BEEF-vdW predicts that a thin (311)-oriented layer of Sn₂Ir (about 8 Å thick, with germanium in place of the outermost tin) has a density of states within about 0.2 eV of the Fermi level of 0.615 states/eV per atom.

r²SCAN predicts that a thin (110)-oriented layer of InCu₂Mg (about 11 Å thick, with silver in place of the outermost copper) has a density of states within about 0.2 eV of the Fermi level of 0.280 states/eV per atom.

GGA-PBEsol predicts that CoRuZrSc (110) (F4̄3m) (film 4.5 angstroms in thickness) has a density of states within about 0.2 eV of the Fermi level of 0.789 states/eV per atom.

HSE gives the (010) surface of Mo3CoNi2Si3 (Imm2) (8.1 Å film) a density of states within about 0.2 eV of the Fermi level of 0.304 states/eV per atom.

r2SCAN+rVV10 predicts that the (110) surface of MoRh3Al2 (P4/mmm) (4.0 Å film) (remark: doubtful) has a density of states within about 0.2 eV of the Fermi level of 0.942 states/eV per atom.

r2SCAN+D3(BJ)-ATM gives Ru₅Ta₂As (100) (Pbam) (film 5.4 angstroms in thickness) a density of states within about 0.2 eV of the Fermi level of 0.878 states/eV per atom.

v2-sregTM predicts that TaHf₂Se₆ (R3̄) has a density of states within about 0.2 eV of the Fermi level of 0.418 states/eV per atom.

vdW-DF2 gives FeWBaP₂ (100) (I4̄m2) (film 5.8 angstroms in thickness) a density of states within about 0.2 eV of the Fermi level of 0.639 states/eV per atom, a spin polarisation near the Fermi level of -10.06 % and a largest spin moment on one atom of 2.204 μB.

HSE predicts that Ru₆TaTi₅ (001) (Immm) (film 19.5 angstroms in thickness) has a density of states within about 0.2 eV of the Fermi level of 0.378 states/eV per atom.

r²SCAN predicts that PdTi₅ (P4/mmm) has a density of states within about 0.2 eV of the Fermi level of 1.154 states/eV per atom.

DFT-LDA predicts that Ir₂MoTi₃ (100) (Cmmm) (film 10.9 angstroms in thickness) has a density of states within about 0.2 eV of the Fermi level of 0.764 states/eV per atom.

HSE predicts that the (0001) surface of Ni3Sn4 (R-3m) (8.7 Å film) has a density of states within about 0.2 eV of the Fermi level of 0.480 states/eV per atom.

HSE gives a (110) film of SrCa2Al (about 8 Å thick (on the ordered crystal's own axes), with Sc for the outermost Ca) a density of states within about 0.2 eV of the Fermi level of 0.811 states/eV per atom.

r²SCAN predicts that a thin (101̄0)-oriented layer of La₂GdO₃ (thickness ≈ 9 Å, indices referred to the ordered cell, Y substituted for the outermost La) has a density of states within about 0.2 eV of the Fermi level of 0.304 states/eV per atom, a spin polarisation near the Fermi level of -17.99 % and a largest spin moment on one atom of 6.968 μB.

HSE gives PdNbTi₂ (110) (P4/mmm) (film 11.2 angstroms in thickness) a density of states within about 0.2 eV of the Fermi level of 0.869 states/eV per atom.

HSE predicts that Al₄NiLa₂Ge₂ (I4/mmm) has a density of states within about 0.2 eV of the Fermi level of 0.364 states/eV per atom.

r²SCAN predicts that Zr₂Sb (100) (I4/mmm) (film 10.2 angstroms in thickness) has a density of states within about 0.2 eV of the Fermi level of 0.953 states/eV per atom.

r²SCAN gives VNbTi (110) (P4/nmm) (film 8.9 angstroms in thickness) a density of states within about 0.2 eV of the Fermi level of 1.394 states/eV per atom.

mBEEF gives a thin (110)-oriented layer of AlMoTi₂ (about 14 Å thick, with tantalum in place of the outermost titanium) a density of states within about 0.2 eV of the Fermi level of 0.660 states/eV per atom.

GGA-PBEsol predicts that SnAu₂In₂ (101̄1) (P3̄m1) (film 10.1 angstroms in thickness) has a density of states within about 0.2 eV of the Fermi level of 0.413 states/eV per atom.

HSE12s gives AlNb₄C₂As (112̄0) (P6̄m2) (film 4.8 angstroms in thickness) a density of states within about 0.2 eV of the Fermi level of 0.470 states/eV per atom.

rev-vdW-DF2 gives AlInScY (110) (F4̄3m) (film 7.5 angstroms in thickness) a density of states within about 0.2 eV of the Fermi level of 1.166 states/eV per atom.

HSE predicts that a thin (110)-oriented layer of Al₂NiPt (about 8 Å thick, with titanium in place of the outermost aluminum) (remark: doubtful) has a density of states within about 0.2 eV of the Fermi level of 0.374 states/eV per atom.

r²SCAN gives Sn₂Ir₂Ba (I4/mmm) a density of states within about 0.2 eV of the Fermi level of 0.308 states/eV per atom.

DFT-LDA predicts that the (110) surface of La2BiTe (I41/amd) (9.2 Å film) has a density of states within about 0.2 eV of the Fermi level of 0.658 states/eV per atom.

r²SCAN gives In₃Y₄Mg (I4/mmm) a density of states within about 0.2 eV of the Fermi level of 0.569 states/eV per atom.

r²SCAN gives the (0001) surface of TaCo3 (P63/mmc) (8.2 Å film) a density of states within about 0.2 eV of the Fermi level of 0.776 states/eV per atom, a spin polarisation near the Fermi level of -60.45 % and a largest spin moment on one atom of 1.408 μB.

BEEF-vdW gives Co₈Ir (I4/mmm) a density of states within about 0.2 eV of the Fermi level of 1.211 states/eV per atom, a spin polarisation near the Fermi level of -58.74 % and a largest spin moment on one atom of 1.671 μB.

r2SCAN+SOC predicts that CuPd₂Hf (100) (I4/mmm) (film 5.9 angstroms in thickness) has a density of states within about 0.2 eV of the Fermi level of 0.961 states/eV per atom.

r²SCAN gives RhLaCa₂ (110) (Cmcm) (film 11.2 angstroms in thickness) a density of states within about 0.2 eV of the Fermi level of 0.760 states/eV per atom.

HSE06+D3(BJ) gives Pd5SnTe2 (I4/mmm) a density of states within about 0.2 eV of the Fermi level of 0.300 states/eV per atom.

N12 gives the (110) surface of LaZrTe3 (C2/m) (7.8 Å film) a density of states within about 0.2 eV of the Fermi level of 0.596 states/eV per atom.